First-principles data

Calculations on a gain peak (mostly the C-C stretch of CH3 bonded to C) in the infrared difference spectrum (after less before, reacting groups only, field normal to the surface, 20 cm-1 line width) of the step O-H* + Ru(EtCp)(dmpd) → O-Ru(dmpd)* + EtCpH (dmpd = 2,4-dimethylpentadienyl) on Q³ α-cristobalite SiO$_{2}$(101) surface (4.9 SiOH nm⁻²) (1.6 nm² cell) with r²SCAN+rVV10 (remark: not checked against measurements; the product may have lower forms) yield an infrared intensity gained (per cell, as that of one line of the same height) of 1.0 km/mol.